First-principles data

MS1 predicts that ScAlTe3 (Pmm2) (2 + 2 superlattice) has a V/N of 40.1 A^3/atom.